Computed values

According to ωB97M-V//r2SCAN+rVV10, the reaction NH2* → NH2(g) (desorption of a radical) at a surface Si atom on 3C-SiC(001)-2×1 with the rest of the surface covered by H (a neighbouring Si bears H, 1.52 nm² cell) (remark: not checked against measurements) has a desorption energy of 4.50 eV.